First-principles data

Crystal; Symmetry; Functional; Result
Sr3Li4Ge2N6; C2/m, #12; DFT-r2SCAN; "electron m* at 17° relative to the a axis 0.32 m_e; m_e* along b 0.39 m_e; effective electron mass at 17° to the ab-plane normal 0.44 m_e"
natrochalcite Cu2NaH3S2O10; -; DFT-r2SCAN; m_e* along b 11 m_e
C38H38O4; P-1, #2; r2SCAN+rVV10; "electron m* at 17° relative to the a axis 0.82 m_e; electron effective mass at 20° from [11−1] 2.1 m_e; electron effective mass at 16° from [011] 7.3 m_e"
Mg3AcP3; R-3, #148; r2SCAN+rVV10; "m_e* (∥ ab) 0.37 m_e; electron effective mass along c 3.4 m_e"